Calculated properties

crystal, space group, system, lab value, method, remark, result
angelellite (Fe₄O₃(AsO₄)₂), -, -, density 4.867 g/cm³ (angelellite), r2SCAN+U, -, calculated density 4.77 g/cc; energy relative to the most stable decomposition products -2 meV/atom
Ac₂O₃, No. 62, -, -, r2SCAN+rVV10, -, enthalpy of formation -3.56 eV/atom
MgSiN₂, No. 166, Hᵢ, -, DFT-r2SCAN, in a cell of 24 atoms, binding energy of a single interstitial H atom -3.99 eV; effective volume of one added hydrogen atom 8.2 Å3
KNaMgSnSe₄, No. 89, -, -, r2SCAN+rVV10, -, magnetization M 0.00 Bohr magnetons per atom
Mg₂Sn₃O₈, No. 186, -, -, "derived from HSE06, and from the study of self-trapping (r2SCAN, with the carrier's self-interaction removed), with any spin-orbit correction", -, calculated Eg (incl. any SOC shift) − STH level depth 2.00 eV
RbHf₃TiN₅, No. 160, -, -, DFT-r2SCAN, -, elastic shear modulus 108 GPa; modulus of elasticity in tension 271 GPa
In₁₅IrV₁₅AsO₆₄, No. 1, -, -, DFT-HSE06, -, calculated Eg^SOC 1.60 eV
ordered Na₀.₅Li₀.₅BaB₆Se, No. 20, -, -, DFT-HSE06, -, calculated bandgap energy 0.98 eV